We ran HSE06 on MgH$_2$ (magnesium dihydride) [Fd$\bar{3}$m] and found that its heat of formation is -0.2 eV/atom. Measurements on MgH2 (rutile type, P42/mnm) find a formation enthalpy of -74.5 kJ/mol (298 K).

When CaCuN [I4/mmm] is calculated with HSE06, the computed minimum vertical gap between the valence and conduction bands is 1.57 eV.

When CsLuSnS$_4$ [P2$_1$] is calculated with r²SCAN+rVV10, the incompressibility is 27 GPa.

We ran r²SCAN+U on Cr$_2$OCl$_2$ [C2/c] and found that its computed energy band gap is 2.4 eV.

When Ba$_2$YVO$_6$ [Cmc2$_1$] is calculated with r2SCAN, the heat of formation is -3.2 eV/atom.

We ran r2SCAN on RuRe$_3$O$_{12}$ [P321] and found that its heat of formation is -1.5 eV/atom.

We ran r2SCAN on CoAlO$_3$ [R3c] and found that its rigidity modulus is 166 GPa and its elastic modulus (E) is 411 GPa.

When Cs$_2$BaCdF$_6$ [Fm$\bar{3}$m] (spin polarization neglected) is calculated with r2SCAN, the computed energy band gap is 5.6 eV.

When TiPO$_4$ (titanium(III) orthophosphate) [I4$_1$/amd] is calculated with r2SCAN, the D$_{calc}$ is 3.90 g/cm³, the decomposition energy ΔE$_d$ (compound minus competing phases) is 52 meV/atom and the crystal binding energy relative to isolated atoms is 5.98 eV/atom.

When Zr$_2$AgIn [I4/mmm] is calculated with r2SCAN, the V/N is 21 Å³/atom.

We ran r2SCAN on BaCrO$_3$ [R$\bar{3}$m] and found that its V/N is 13 Å³/atom.

When RbFeSi$_2$O$_6$ [P1] is calculated with the learned potential PET-OMATPES, at its own relaxed structure and not DFT's, the volume after relaxation with a machine learning potential is 16.07 Å³/atom, the E$_f$ (MLIP energies, MLIP-relaxed geometries) is -2.535 eV/atom and the machine-learned force field energy above the hull of competing phases at MLFF-optimised geometries is 35 meV/atom.